Calculated properties

When a Pt atom occupying a Si lattice site in beta-Si3N4 (charge +1, spin 1/2, about Cs symmetry, nucleus: N with 2 Si at 1.72 to 1.74 Å and 1 Pt at 1.96 Å, 1.96 Å from the atom with the most spin, mean of 2 alike) is calculated with r2SCAN on HSE06 geometries (remark: in a test radical the isotropic part was over 25% off the all-electron value), the isotropic part of the nitrogen-14 hyperfine tensor is 8.01 MHz and the ¹⁴N anisotropic hyperfine constant b (A∥ = a + 2b) is 8.31 MHz.